Calculated properties

The 197Au Mössbauer effect in Au2CsAsSe4 (space group I222, #23) was studied in r2SCAN+rVV10, where its quadrupole splitting (Au) equals -4.64 mm/s, its field gradient Vzz (Au) equals -43.2 ×10²¹ V/m² and its field gradient's asymmetry (Au) equals 0.28.

Within r²SCAN, the 197Au Mössbauer spectrum of Sc8NiAu2 (space group C2/m) is found to have a quadrupole splitting (Au) of -2.16 mm/s, a field gradient Vzz (Au) of -19.6 ×10²¹ V/m² and a field gradient's asymmetry (Au) of 0.49.

Within r²SCAN, the 193Ir Mössbauer effect in InIr2La2 (space group P4/mbm, #127) is found to have a quadrupole splitting (Ir) of 3.05 mm/s, a field gradient Vzz (Ir) of 19.0 ×10²¹ V/m² and a field gradient's asymmetry (Ir) of 0.51.

Within r²SCAN, the 193Ir Mössbauer effect in ZnIrTi2 (space group Cmcm, #63) is found to have a quadrupole splitting (Ir) of -1.06 mm/s, a field gradient Vzz (Ir) of -6.74 ×10²¹ V/m² and a field gradient's asymmetry (Ir) of 0.33.

Within r²SCAN, the 197Au Mössbauer effect in Au2Ca (space group P63/mmc, #194) is found to have a quadrupole splitting (Au) of 2.01 mm/s, a field gradient Vzz (Au) of 18.9 ×10²¹ V/m² and a field gradient's asymmetry (Au) of 0.00.

Within r²SCAN, the 197Au Mössbauer effect in AuCo6La12 (space group Im-3, #204) is found to have a quadrupole splitting (Au) of -0.12 mm/s, a field gradient Vzz (Au) of -1.01 ×10²¹ V/m² and a field gradient's asymmetry (Au) of 0.75.

Within r²SCAN, the 197Au Mössbauer spectrum of BaAu4Ge3 (space group P4/mmm) is found to have a quadrupole splitting (Au) of 1.00 mm/s, a field gradient Vzz (Au) of 9.41 ×10²¹ V/m² and a field gradient's asymmetry (Au) of 0.15.

The 193Ir Mössbauer effect in Zn2IrSr2 (space group C2/m, #12) was studied in r²SCAN, where its quadrupole splitting (Ir) equals 2.17 mm/s, its field gradient Vzz (Ir) equals 13.2 ×10²¹ V/m² and its field gradient's asymmetry (Ir) equals 0.65.

The 193Ir Mössbauer effect in In4PdIrSc2 (space group Amm2, #38) was studied in r²SCAN, where its quadrupole splitting (Ir) equals 1.16 mm/s, its field gradient Vzz (Ir) equals 7.53 ×10²¹ V/m² and its field gradient's asymmetry (Ir) equals 0.00.

The 193Ir Mössbauer effect in Ir2VNb5 (space group P-4m2, #115) was studied in r²SCAN, where its quadrupole splitting (Ir) equals 0.40 mm/s, its field gradient Vzz (Ir) equals 2.25 ×10²¹ V/m² and its field gradient's asymmetry (Ir) equals 0.98.

Within r²SCAN, the 197Au Mössbauer effect in Zn2AuSr2 (space group C2/m, #12) is found to have a quadrupole splitting (Au) of 2.53 mm/s, a field gradient Vzz (Au) of 23.7 ×10²¹ V/m² and a field gradient's asymmetry (Au) of 0.16.

The 193Ir Mössbauer effect in IrY2Sb (space group Amm2, #38) was studied in r²SCAN, where its quadrupole splitting (Ir) equals 3.84 mm/s, its field gradient Vzz (Ir) equals 24.7 ×10²¹ V/m² and its field gradient's asymmetry (Ir) equals 0.23.

Within r²SCAN, the 193Ir Mössbauer effect in Ir2Sc2O7 (space group Fd-3m, #227) is found to have a quadrupole splitting (Ir) of -1.00 mm/s, a field gradient Vzz (Ir) of -6.51 ×10²¹ V/m² and a field gradient's asymmetry (Ir) of 0.00.

The 197Au Mössbauer effect in AuAsTe4 (space group C2/m, #12) was studied in r2SCAN+rVV10, where its quadrupole splitting (Au) equals 0.23 mm/s, its field gradient Vzz (Au) equals 2.17 ×10²¹ V/m² and its field gradient's asymmetry (Au) equals 0.25.

Within r2SCAN+rVV10, the 197Au Mössbauer effect in Au2RbCs3Sb2 (space group Pm, #6) is found to have a quadrupole splitting (Au) of -5.48 mm/s, a field gradient Vzz (Au) of -51.5 ×10²¹ V/m² and a field gradient's asymmetry (Au) of 0.15.

The 193Ir Mössbauer spectrum of Cs2IrOCl5 (space group Cmcm) was studied in r2SCAN+rVV10, where its quadrupole splitting (Ir) equals 0.24 mm/s, its field gradient Vzz (Ir) equals 1.51 ×10²¹ V/m² and its field gradient's asymmetry (Ir) equals 0.47.